| formula | case | theory | remark | Bader charge of the reacting O atom at the transition state [e] | Bader charge of the reacting Ru atom at the transition state [e] | Bader charge of the reacting C atom at the transition state [e] |
|---|---|---|---|---|---|---|
| amorphous SiO2 with 4.1 OH per nm² | reaction Ru(acac)2(CO)2 → Ru(acac)2(CO)* + CO (Ru(acac)2(CO)2 = bis(acetylacetonato)dicarbonylruthenium) at a full inhibitor layer of bis(dimethylamino)dimethylsilane (bound by SiMe2(NMe2)2 + H* → SiC4H12N* + C2H7N; 2.1 per nm²), less one molecule per cell,, 1.45 nm² cell | r2SCAN+rVV10 | an unconfirmed saddle; one patch of a glass that a learned potential made; the reference layer relaxed to a lower form; the slab has a lower form | -1.67 | 1.38 | 1.21 |